DFT results

We ran r²SCAN on an As-for-Mo substitution in molybdenum diphosphide (MoP2) [Cmc21, orthorhombic] (12.5% As doping) and found that its cell parameter a is 3.219 Å, its lattice parameter b is 11.35 Å, its c lattice constant is 5.009 Å, its ⟨d⟩ from the doped site to its 7 NNs is 2.671 Å and its ΔV/V (per-atom volumes) is 3.370 %.
When a Na-for-Li substitution in LiSr3NbO6 [R-3c, rhombohedral] (substituted fraction x = 1/4) is calculated with r²SCAN, the cell parameter a is 9.810 Å, the c lattice constant is 11.28 Å, the ⟨d⟩ from the doped site to its 6 NNs is 2.369 Å and the ΔV/V (per-atom volumes) is 0.865 %.